Calculated properties

* CaNiSi2 [P63/mmc]: SCAN density of states within about 0.2 eV of the Fermi energy 0.292 states/eV per atom
* Heusler MnCo2Si [Fm-3m]: MS-PBEl density of states within about 0.2 eV of the Fermi energy 0.308 states/eV per atom, ⟨v_F⟩ 5.043 10⁵ m/s, spin polarisation near the Fermi level 100 %, maximum spin magnetic moment on a single atom 3.042 Bohr magnetons; vs observed: ordered moment 3.57 μB (Heusler, for Mn)
* TaAg8 [I4/mmm], at p = 6 GPa: DFT-r2SCAN density of states within about 0.2 eV of the Fermi energy 0.370 states/eV per atom
* MnPt2Co3 [C2/m]: DFT-PBEsol density of states within about 0.2 eV of the Fermi energy 1.542 states/eV per atom, spin polarisation near the Fermi level -23.77 %, maximum spin magnetic moment on a single atom 2.888 Bohr magnetons
* HfIrAg [Cmcm]: OFR2 density of states within about 0.2 eV of the Fermi energy 0.402 states/eV per atom
* Pd3Ga [P6_3/mmc]: LDA+SOC density of states within about 0.2 eV of the Fermi energy 0.878 states/eV per atom
* tantalum disulfide [R-3m], uniaxially strained by -1% along [11-20]: BEEF-vdW density of states within about 0.2 eV of the Fermi energy 0.520 states/eV per atom, ⟨v_F⟩ 5.006 10⁵ m/s, E_strain 0.966 meV atom⁻¹, uniaxial normal stress (compression negative) -1.424 GPa
* Pd2Ge [P4/nmm]: LAK density of states within about 0.2 eV of the Fermi energy 0.165 states/eV per atom
* HgCu5 [P-62m]: MS2 density of states within about 0.2 eV of the Fermi energy 0.287 states/eV per atom
* Nb3Ag [Pm-3n]: optB88-vdW density of states within about 0.2 eV of the Fermi energy 1.459 states/eV per atom, shear modulus (VRH average) 50.74 GPa, Young's modulus (Voigt–Reuss–Hill average) 138.4 GPa, second-order elastic constant C11 303.2 GPa, second-order elastic constant C12 101.5 GPa, second-order elastic constant C44 30.81 GPa
* A15 Nb3Ir: WC density of states within about 0.2 eV of the Fermi energy 0.661 states/eV per atom
* L12 CoPt3, uniaxially strained by -0.75% along [110]: DFT-PBEsol (remark: doubtful) density of states within about 0.2 eV of the Fermi energy 1.364 states/eV per atom, ⟨v_F⟩ 3.372 10⁵ m/s, spin polarisation near the Fermi level -39.81 %, E_strain 0.802 meV atom⁻¹
* HfWTi3C5 [R3m], at p = 6 GPa: MS0 density of states within about 0.2 eV of the Fermi energy 0.200 states/eV per atom
* CoSc2O [R-3m], -3% uniaxial strain along [0001], other dimensions held: r2SCAN+rVV10 density of states within about 0.2 eV of the Fermi energy 0.638 states/eV per atom, ⟨v_F⟩ 3.318 10⁵ m/s, E_strain 10.11 meV atom⁻¹, uniaxial normal stress (compression negative) -8.341 GPa
* Hf4InC2Sb [P-6m2]: WC (remark: doubtful: the average over energy may be far from the value at the Fermi level itself, and can even change the other way) density of states within about 0.2 eV of the Fermi energy 0.342 states/eV per atom
* Ag4Au5Zn [P2/m], uniaxially strained by +0.5% along [100]: DFT-PBEsol density of states within about 0.2 eV of the Fermi energy 0.282 states/eV per atom, E_strain 0.141 meV atom⁻¹, uniaxial normal stress (compression negative) 0.591 GPa
* PdPtNi4B2 [Amm2], +1.6% (001) biaxial strain: DFT-HSE06 (remark: doubtful: it relaxed to a cell whose proportions differ from the given one's by over 8%) density of states within about 0.2 eV of the Fermi energy 0.334 states/eV per atom, E_strain 4.563 meV atom⁻¹, average in-plane stress (tensile positive) 4.277 GPa
* TiW2TaSi4 [Pmm2]: DFT-PBEsol (remark: doubtful) density of states within about 0.2 eV of the Fermi energy 0.424 states/eV per atom
* La2Ag3Al4Ge [P-4m2]: DFT-PBEsol density of states within about 0.2 eV of the Fermi energy 0.411 states/eV per atom
* Ir3CuAl6 [P3m1]: rMS-RPBEl density of states within about 0.2 eV of the Fermi energy 0.398 states/eV per atom
* PtCu3 [P4/nmm]: DFT-r2SCAN density of states within about 0.2 eV of the Fermi energy 0.466 states/eV per atom
* CsCl-type cobalt monosilicide [Pm-3m], biaxially strained by -4.5% in the (001) plane, cell otherwise fixed: r2SCAN+SOC density of states within about 0.2 eV of the Fermi energy 0.429 states/eV per atom, maximum spin magnetic moment on a single atom 0.682 Bohr magnetons, maximum on-site orbital magnetic moment (absolute value) 0.012 Bohr magnetons
* PdO2F [C222_1], +3% (010) biaxial strain: OFR2 density of states within about 0.2 eV of the Fermi energy 0.514 states/eV per atom
* Ru2Hf2C3 [C2/m], uniaxially strained by +0.75% along [001]: DFT-r2SCAN density of states within about 0.2 eV of the Fermi energy 0.501 states/eV per atom, E_strain 0.649 meV atom⁻¹, uniaxial normal stress (compression negative) 2.164 GPa
* Y2PbSi [Amm2]: WC density of states within about 0.2 eV of the Fermi energy 0.525 states/eV per atom, ⟨v_F⟩ 4.482 10⁵ m/s
* CrFe5In2 [I4/mmm]: DFT-PBEsol density of states within about 0.2 eV of the Fermi energy 0.889 states/eV per atom, spin polarisation near the Fermi level -6.40 %, shear modulus (VRH average) 57.62 GPa, Young's modulus (Voigt–Reuss–Hill average) 151.2 GPa, second-order elastic constant C11 236.8 GPa, second-order elastic constant C12 19.49 GPa
* Y3AsS [P2_1/m]: DFT-HSE06 density of states within about 0.2 eV of the Fermi energy 0.448 states/eV per atom
* Mn3As [Cmcm]: DFT-PBEsol (remark: not the ground state) density of states within about 0.2 eV of the Fermi energy 0.854 states/eV per atom, spin polarisation near the Fermi level 19.79 %, maximum spin magnetic moment on a single atom 2.867 Bohr magnetons
* Ca2IrNi3P4 [P-4m2], at p = 8 GPa: DFT-PBEsol density of states within about 0.2 eV of the Fermi energy 0.506 states/eV per atom
* TiVMoN3 [P3m1]: DFT-PBEsol (remark: doubtful) density of states within about 0.2 eV of the Fermi energy 0.511 states/eV per atom
* Zn2InSb2 [I4/mmm]: rMS-RPBEl density of states within about 0.2 eV of the Fermi energy 0.320 states/eV per atom
* MoNiCuAl [P4mm], +2% (100) biaxial strain: DFT-r2SCAN density of states within about 0.2 eV of the Fermi energy 0.497 states/eV per atom, ⟨v_F⟩ 4.825 10⁵ m/s